{"formula": "Mn2GeSn", "sg": "P4/mmm, #123", "xc": "PBEsol", "remark": "not the ground state", "calculated energy gap [eV]": 0.00}
{"formula": "CoW6Ta", "sg": "P4/mmm, #123", "case": "on the lattice of TaW6Mo", "xc": "HSE12s", "calculated energy gap [eV]": 0.00}
{"formula": "PbHg2SiP4", "sg": "I-4, #82", "xc": "PBE0", "calculated energy gap [eV]": 1.15}
{"formula": "ScGaO3", "sg": "P63/mmc", "case": "on the lattice of ScInO3", "xc": "GW (G₀W₀@PBEsol)", "calculated energy gap [eV]": 2.61}
{"formula": "NaRuO3", "sg": "R-3c", "xc": "mBEEF", "remark": "not the ground state", "calculated energy gap [eV]": 0.00}
{"formula": "IrNi5", "sg": "P-62m", "case": "-0.75% biaxial strain in the (0001) plane", "xc": "HSE06", "calculated energy gap [eV]": 0.00}
{"formula": "GaIn2Zn2Ge", "sg": "P1, #1", "xc": "HISS+SOC", "calculated energy gap [eV]": 0.00}
{"formula": "Li3PO4", "sg": "I-42m", "xc": "r²SCANh", "calculated energy gap [eV]": 7.88, "measured": "Li3PO4 (γ, Pnma): band gap 8.0 eV (single crystal)"}
{"formula": "Fe2CaC2", "sg": "I4/mmm, #139", "case": "at 6 GPa", "xc": "LDA", "calculated energy gap [eV]": 0.00}
{"formula": "CdCs4As2", "sg": "R-3m, #166", "xc": "HSE06", "calculated energy gap [eV]": 1.10}
{"formula": "Rb2SrSn2S4", "sg": "C2/m", "xc": "vdW-DF-C09", "calculated energy gap [eV]": 0.85}
{"formula": "Al2MgSe2S2", "sg": "C2, #5", "xc": "DD-r²SCANH", "calculated energy gap [eV]": 4.28}
{"formula": "Co2C", "sg": "Pbcn", "case": "on the lattice of Co2N", "xc": "PBEsol+DMFT", "calculated energy gap [eV]": 0.00}
{"formula": "La4Y2Ge3Se3", "sg": "Cm", "xc": "PBEsol", "calculated energy gap [eV]": 0.00}
{"formula": "BaSbH", "sg": "P1", "case": "+3% biaxial strain in the (010) plane, other dimensions held", "xc": "HSE06", "calculated energy gap [eV]": 1.01}
{"formula": "InAu2PdCu", "sg": "P3m1, #156", "xc": "r²SCAN", "calculated energy gap [eV]": 0.00}